DFT results

We ran PBEsol+DMFT at 600 K with a fixed double counting, paramagnetic on LuFe4Si2 (P4_2/mnm) (double counting: fixed, kelvin: 600) and found that its paramagnet's gap by DMFT is 0.0 eV, its mass enhancement by DMFT is 1.9, its electronic heat capacity coefficient γ by DMFT, per formula unit is 55.3 mJ/(mol K²), its paramagnet's largest lasting local moment along one axis by DMFT is 0.7 μB and its largest instantaneous local moment along one axis by DMFT is 1.86 μB.